Calculations on PtAsO2F6 (Cmmm, orthorhombic) with vdW-DF2 yield a formation enthalpy of -1.20 eV/atom.